| compound | symmetry | case | functional | remark | result | experiment |
|---|---|---|---|---|---|---|
| In1 S6 Sb3 | R3m | - | PBE+D3(BJ) | - | directionally averaged hole effective mass (harmonic mean) 0.712 m_e | - |
| Hf1 O2 | C2/m | - | LAK | doubtful: it includes the strain energy of another functional's geometry | formation energy per atom -3.90 eV atom⁻¹ | Hf1 O2 (monoclinic, P21/c): formation enthalpy -1144.7 kJ/mol (298 K) |
| cubic GeTiO₃ | - | - | MACE-MPA-0 (machine-learned potential) | - | formation energy per atom -2.08 eV atom⁻¹ | - |
| Ir1 Ni2 Pt1 Si4 | Pm | - | SevenNet-0 (machine-learned potential) | - | lowest ω_opt(Γ) (< 0 if imaginary) 67.79 1/cm | - |
| Fe2 Ni1 | P3̄m1 | under biaxial strain of +0.75% in the (101̄0) plane | PET-OMat-S (machine-learned potential) | - | V/N 11.5 Å³/atom | - |
| Pd9 Rh3 Ta2 V2 | P6̄m2 | - | PBE | - | net spin moment 0.09 μB per atom | - |
| As2 Mg4 S1 | P3m1 | ordered, space group P3m1, 25% unlike pairs | PBE | - | formation energy per atom -0.57 eV atom⁻¹ | - |
| LuCoTeSe | P3m1 | - | PET-OMat-S (machine-learned potential) | doubtful: it relaxed to a cell whose proportions differ from the given one's by over 8% | lowest ω_opt(Γ) (< 0 if imaginary) 70.00 1/cm | - |
| Ge2 N4 Si1 | P2₁/m | - | rVV10 | - | computed band gap Eg 2.56 eV | - |
| alpha-HScO2 | Pnma | - | PBE | - | V/N 10.1 Å³/atom | - |
| Al3 In1 N4 | P3m1 | under biaxial strain of +1% in the (0001) plane | PBEsol | - | out-of-plane strain ε⊥ for the (0001) orientation -0.598 % | - |
| Ag1 Au2 Cu3 Sn2 | Amm2 | - | PBE | - | electronic density of states near the Fermi level (within about 0.2 eV) 0.270 states/eV per atom | - |